Calculated properties

Q: What does r²SCAN give for vacancy-mediated Re diffusion in AlSc (Pm-3m) (Re substituting for Sc together with an Sc vacancy as the initial state, whose lowest-energy solute-vacancy complex places Re on an Al site) (remark: this method missed its lab check)?
A: The activation energy of diffusion at a fixed vacancy concentration is 1.22 eV.

Task: estimate the PBEsol on r²SCAN geometries result for vacancy-mediated Pd diffusion in HfN (Fm-3m) (on the N sublattice, in a pair with one N vacancy) (remark: the same calculation in r2SCAN missed its lab check).
Answer: activation energy of diffusion at a fixed vacancy concentration 3.35 eV

Task: estimate the r²SCAN result for vacancy-mediated Pt diffusion in V2N (P-31m) (substituting for V, as a complex with a vacant V site) (remark: this method missed its lab check).
Answer: activation energy of diffusion at a fixed vacancy concentration 2.05 eV

Task: estimate the RPBE on r²SCAN geometries result for vacancy-mediated Y diffusion in Al3Ru2 (I4/mmm) (on the Al sublattice, in a pair with one Al vacancy) (remark: the same calculation in r2SCAN missed its lab check; an upper bound).
Answer: activation energy of diffusion at a fixed vacancy concentration 1.23 eV

Q: What does RPBE on r²SCAN geometries give for vacancy-mediated Ca diffusion in ZrSi2 (Cmcm) (Si-site substitution with a V_Si partner, c < a < b setting) (remark: the same calculation in r2SCAN missed its lab check)?
A: The activation energy of diffusion at a fixed vacancy concentration is 0.69 eV.

Q: What does optB86b-vdW on r²SCAN geometries give for Nb migration by the vacancy mechanism in Ta2C (P-3m1) (on Ta's site, paired with a vacancy of Ta) (remark: the same calculation in r2SCAN missed its lab check)?
A: The activation energy of diffusion at a fixed vacancy concentration is 2.96 eV.

Task: estimate the RPBE on r²SCAN geometries result for vacancy-mediated La diffusion in TiSi2 (Cmcm) (substituting for Si, with an Si vacancy partner, cell setting a < c < b) (remark: the same calculation in r2SCAN missed its lab check).
Answer: activation energy of diffusion at a fixed vacancy concentration -0.09 eV

Q: What does r²SCAN give for vacancy-mediated Ni diffusion in AlMo3 (Pm-3n) (on the Mo sublattice, in a pair with one Mo vacancy) (remark: this method missed its lab check; an upper bound)?
A: The activation energy of diffusion at a fixed vacancy concentration is 2.41 eV.

Q: What does RPBE on r²SCAN geometries give for Sc migration by the vacancy mechanism in VN (P-6m2) (on V's site, paired with a vacancy of V) (remark: the same calculation in r2SCAN missed its lab check; a structure wasn't relaxed in its final electronic state)?
A: The activation energy of diffusion at a fixed vacancy concentration is 1.80 eV.

Q: What does r²SCAN give for vacancy-mediated Al diffusion in HfC (Fm-3m) (on the Hf sublattice, in a pair with one Hf vacancy) (remark: this method missed its lab check; a lower path may be missing)?
A: The activation energy of diffusion at a fixed vacancy concentration is 3.73 eV.

Task: estimate the r²SCAN result for vacancy-mediated Ti diffusion in NbSi2 (P6222) (on the Nb sublattice, in a pair with one Nb vacancy) (remark: this method missed its lab check; an upper bound).
Answer: activation energy of diffusion at a fixed vacancy concentration 4.69 eV

Task: estimate the optB86b-vdW on r²SCAN geometries result for Mo migration by the vacancy mechanism in IrSi (Pnma) (on Ir's site, paired with a vacancy of Ir, axes b < a < c) (remark: the same calculation in r2SCAN missed its lab check; an upper bound).
Answer: activation energy of diffusion at a fixed vacancy concentration 2.59 eV

Task: estimate the r²SCAN result for vacancy-mediated Sb diffusion in WC (P-6m2) (on the W sublattice, in a pair with one W vacancy) (remark: this method missed its lab check).
Answer: activation energy of diffusion at a fixed vacancy concentration 3.43 eV

Task: estimate the r²SCAN result for In migration by the vacancy mechanism in RuAl (Pm-3m) (on Al's site, paired with a vacancy of Al) (remark: this method missed its lab check; a structure wasn't relaxed in its final electronic state; an upper bound; the vacancy wasn't relaxed in its final electronic state).
Answer: activation energy of diffusion at a fixed vacancy concentration 3.17 eV

Q: What does RPBE on r²SCAN geometries give for vacancy-mediated Ca diffusion in MoSi2 (I4/mmm) (on the Si sublattice, in a pair with one Si vacancy) (remark: the same calculation in r2SCAN missed its lab check; may not be converged with the cell's size)?
A: The activation energy of diffusion at a fixed vacancy concentration is 0.33 eV.

Q: What does r²SCAN give for vacancy-mediated Ti diffusion in IrO2 (P42/mnm) (on the Ir sublattice, in a pair with one Ir vacancy) (remark: this method missed its lab check; a lower path may be missing)?
A: The activation energy of diffusion at a fixed vacancy concentration is 4.73 eV.